DFT-r2SCAN predicts that triclinic Ti5Ta4W2 in #2 has a stiffness matrix element C24 of -0.4 GPa, a stiffness matrix element C25 of -0.9 GPa, a stiffness matrix element C26 of -0.5 GPa, a stiffness matrix element C34 of 5.4 GPa, a stiffness matrix element C35 of 0.4 GPa and a stiffness matrix element C36 of 8.5 GPa.

DFT-r2SCAN gives FeCo4 in C2/m a stiffness matrix element C44 of 109 GPa, a stiffness matrix element C55 of 88.8 GPa, a stiffness matrix element C66 of 111 GPa, a stiffness matrix element C15 of -27.9 GPa, a stiffness matrix element C25 of 45.3 GPa and a stiffness matrix element C35 of -16.8 GPa.

r2SCAN+rVV10 predicts that orthorhombic Ga2Se2S in #44 has a stiffness matrix element C11 of 101 GPa, a stiffness matrix element C12 of 5.9 GPa, a stiffness matrix element C13 of 22.1 GPa, a stiffness matrix element C22 of 94.9 GPa, a stiffness matrix element C23 of 24.2 GPa and a stiffness matrix element C33 of 49.5 GPa.

r2SCAN+rVV10 predicts that triclinic C28H16Cd2N4O8 in #2 has a stiffness matrix element C44 of 9.5 GPa, a stiffness matrix element C55 of 7.7 GPa, a stiffness matrix element C66 of 32.9 GPa, a stiffness matrix element C14 of -16.0 GPa, a stiffness matrix element C15 of 9.5 GPa and a stiffness matrix element C16 of -13.2 GPa.

r2SCAN+rVV10 predicts that CH5PO3N2 in P-1 has a stiffness matrix element C24 of -0.6 GPa, a stiffness matrix element C25 of -6.4 GPa, a stiffness matrix element C26 of -17.5 GPa, a stiffness matrix element C34 of -1.0 GPa, a stiffness matrix element C35 of -12.3 GPa and a stiffness matrix element C36 of -0.3 GPa.

DFT-r2SCAN gives trigonal La2AgAuSn2 in #156 a stiffness matrix element C11 of 138 GPa, a stiffness matrix element C12 of 62.2 GPa, a stiffness matrix element C13 of 50.3 GPa, a stiffness matrix element C33 of 72.5 GPa, a stiffness matrix element C44 of 46.6 GPa and a stiffness matrix element C14 of 0.6 GPa.

r2SCAN+rVV10 gives monoclinic Sn5Se6 in #12 a stiffness matrix element C11 of 73.4 GPa, a stiffness matrix element C12 of 28.0 GPa, a stiffness matrix element C13 of 36.1 GPa, a stiffness matrix element C22 of 73.5 GPa, a stiffness matrix element C23 of 35.1 GPa and a stiffness matrix element C33 of 64.8 GPa.

DFT-r2SCAN predicts that LaMoO4F in C2/m has a stiffness matrix element C44 of 8.9 GPa, a stiffness matrix element C55 of 22.6 GPa, a stiffness matrix element C66 of 4.4 GPa, a stiffness matrix element C15 of 12.7 GPa, a stiffness matrix element C25 of -2.6 GPa and a stiffness matrix element C35 of 1.5 GPa.

DFT-r2SCAN predicts that tetragonal CaAu2F8 in #97 has a stiffness matrix element C11 of 51.6 GPa, a stiffness matrix element C12 of 31.3 GPa, a stiffness matrix element C13 of 30.3 GPa, a stiffness matrix element C33 of 73.8 GPa, a stiffness matrix element C44 of 22.4 GPa and a stiffness matrix element C66 of 23.0 GPa.

r2SCAN+U gives triclinic Na3MgMn2O6 in #1 a stiffness matrix element C24 of 5.0 GPa, a stiffness matrix element C25 of 1.2 GPa, a stiffness matrix element C26 of 2.7 GPa, a stiffness matrix element C34 of 5.7 GPa, a stiffness matrix element C35 of -4.3 GPa and a stiffness matrix element C36 of 2.1 GPa.

r2SCAN+rVV10 predicts that monoclinic PtCr2O8 in #12 has a stiffness matrix element C44 of 33.4 GPa, a stiffness matrix element C55 of 26.6 GPa, a stiffness matrix element C66 of 30.0 GPa, a stiffness matrix element C15 of 8.8 GPa, a stiffness matrix element C25 of -10.2 GPa and a stiffness matrix element C35 of 4.2 GPa.

DFT-r2SCAN predicts that tetragonal Sr2Ni3IrSn4 in #115 has a stiffness matrix element C11 of 142 GPa, a stiffness matrix element C12 of 46.9 GPa, a stiffness matrix element C13 of 71.2 GPa, a stiffness matrix element C33 of 127 GPa, a stiffness matrix element C44 of 35.5 GPa and a stiffness matrix element C66 of 33.6 GPa.

DFT-r2SCAN gives tetragonal Ca2Pd4SnGe3 in #115 a stiffness matrix element C11 of 131 GPa, a stiffness matrix element C12 of 59.0 GPa, a stiffness matrix element C13 of 90.7 GPa, a stiffness matrix element C33 of 144 GPa, a stiffness matrix element C44 of 32.1 GPa and a stiffness matrix element C66 of 25.4 GPa.

DFT-r2SCAN predicts that cubic potassium hexafluoroantimonate has a stiffness matrix element C11 of 27.8 GPa, a stiffness matrix element C12 of 15.9 GPa and a stiffness matrix element C44 of 11.3 GPa.

r2SCAN+rVV10 gives orthorhombic La3BiSb2 in #71 a stiffness matrix element C11 of 96.7 GPa, a stiffness matrix element C12 of 15.4 GPa, a stiffness matrix element C13 of 55.0 GPa, a stiffness matrix element C22 of 137 GPa, a stiffness matrix element C23 of 15.4 GPa and a stiffness matrix element C33 of 96.6 GPa.

DFT-r2SCAN predicts that krieselite (Al2GeO4F2) has a stiffness matrix element C11 of 297 GPa, a stiffness matrix element C12 of 74.2 GPa, a stiffness matrix element C13 of 110 GPa, a stiffness matrix element C22 of 270 GPa, a stiffness matrix element C23 of 74.8 GPa and a stiffness matrix element C33 of 230 GPa.